Simulation summary

[r²SCAN] NiCuAl2 (P4/mmm) (remark: doubtful: it includes the strain energy of another functional's geometry): E_f = -0.5 eV/atom
[PBE+U] Rb2In2V2O7 (P-31m, No. 162): E_f = -2.1 eV/atom